Computed values

rutile SnO2 (P42/mnm), Rh on Sn's site, net spin 1 μB at charge 0 and 0 μB at charge -1 by HSE06 => (1-/0) level relative to the valence band maximum 2.19 eV, (1-/0) level's depth below the conduction band minimum 0.67 eV